DFT results

Task: estimate the rev-vdW-DF2 result for the (1 0 0) facet of magnesium molybdenum silicide (MgMo₂Si₂) (P4/mbm, No. 127) (thickness t = 9.9 Å) (remark: doubtful: it includes the strain energy of another functional's geometry).
Answer: surface energy γ 2.47 J/m²

Q: What does r2SCAN+D3(BJ) give for a germanium-for-gallium substitution (GeGa) (next to 1 In and 3 Se) in In₄Ga₂TeSe₅ (P3m1, No. 156) (substitution level 1/6)?
A: The a is 4.008 angstrom, the c-axis lattice parameter is 25.05 angstrom, the doped-site bond distance d_avg, averaged over the 4 nearest neighbours is 2.655 angstrom and the lattice volume change on a per-atom basis is 0.817 %.

Q: What does PBEsol give for W substituting for Al in CuAl2O4 (Fd-3m) (1 in 16)?
A: The DOS near EF (about ±0.4 eV) is 0.450 states/eV per atom, the spin polarisation of the electronic states near the Fermi level is -65.35 %, the total spin moment ms of the cell is 5 μB and the maximum site-projected spin moment is 0.505 μB.

Q: What does HSEsol give for a sheet of Mn₂GeI₆?
A: The calculated largest gap near EF is 3.720 eV, the calculated HOMO-LUMO energy gap ΔEHL is 3.720 eV and the maximum site-projected spin moment is 4.542 μB.

Task: estimate the r²SCAN result for LaZn2GaGe (Imm2).
Answer: mean atomic volume 19.6 Å³ per atom

Q: What does r2SCAN+rVV10 give for the (112̄0) facet of PdNiAuIn₂ intermetallic (P3m1, No. 156) (thickness t = 4.3 Å)?
A: The work function φ is 4.50 eV.

Task: estimate the r²SCAN result for Sc3Mo4 (I4/mmm).
Answer: a 3.208 angstrom, c-axis lattice parameter 25.42 angstrom, D_calc 6.585 g/cm^3, average nearest-neighbour interatomic distance 2.756 angstrom and separation of the closest pair of atoms 2.640 angstrom

Q: What does HSE06 give for a tungsten-for-titanium substitution (WTi) (site 3 of 3) in hafnium niobium titanium carbide (HfNbTi₃C₅) (R3m, No. 160) (substitution level 1/12)?
A: The DOS near EF (about ±0.4 eV) is 0.184 states/eV per atom.

Task: estimate the r2SCAN+SOC result for the (101̄0) facet of YPd₂Sn intermetallic (P6₃/mmc, No. 194) (thickness t = 3.9 Å).
Answer: work function φ 3.59 eV

Q: What does HSE06+D3(BJ) give for a vanadium-for-hafnium substitution (site 1 of 3) in Hf₃Ti₂Se₉Te (P3m1, No. 156) (substitution level 1/9)?
A: The total spin moment ms of the cell is 1.881 μB and the maximum site-projected spin moment is 1.848 μB.

Q: What does HSE06 give for the (1 0 0) facet of Rh₃In intermetallic (I4/mmm, No. 139) (thickness t = 7.9 Å) (remark: doubtful: it includes the strain energy of another functional's geometry)?
A: The surface energy γ is 2.02 J/m².

Task: estimate the PBEsol result for Ca₃Cu₆As₃Sb₂P (P31m, No. 157).
Answer: mean atomic volume 19.5 Å³ per atom

Task: estimate the r2SCAN-L result for the (0 0 1) facet of ZrPdIn₂ intermetallic (Cmcm, No. 63) (thickness t = 13.9 Å).
Answer: DOS near EF (about ±0.2 eV) 0.608 states/eV per atom

Task: estimate the PET-MAD-S 1.6 (machine-learned potential) result for zinc titanium fluoride (ZnTiF₆) (R3̄, No. 148).
Answer: formation energy from the elements -3.30 eV per atom

Task: estimate the r2SCAN+D3(BJ)-ATM result for the (112̄0) facet of magnesium vanadium nitride (MgVN₂) (R3̄m, No. 166) (thickness t = 5.8 Å) (remark: doubtful: it includes the strain energy of another functional's geometry).
Answer: surface energy γ 2.31 J/m²

Q: What does r2SCAN-L give for a neutral Ta-on-Nb antisite in Ta3Nb2N5 (P-6m2) (40-atom cell, from the pure elements) (remark: doubtful: it includes the strain energy of another functional's geometry)?
A: The ΔEf is 0.04 eV.